DFT results

formula & symmetry & case & method & remark & isotropic component of the aluminum-27 hyperfine interaction [MHz] & ²⁷Al anisotropic hyperfine constant b (A∥ = a + 2b) [MHz] \\
\hline
2H-AlN & - & S dopant on a N site, charge 0, spin 1/2, about Cs symmetry, nucleus: Al with 4 N at 1.88 to 1.91 Å, 3.26 Å from the atom with the most spin & PBEsol on HSE06 geometries & the isotropic part lacks core polarization & 58.3 & 1.01 \\
α-Al2O3 & R-3c & defect pair of a C dopant on an O site and a Zr dopant on an Al site, charge 0, spin 1/2, about C1 symmetry, nucleus: Al with 5 O at 1.83 to 2.07 Å and 1 C at 1.94 Å, 1.94 Å from the atom with the most spin & HSE & the isotropic part lacks core polarization & -27.3 & 2.31 \\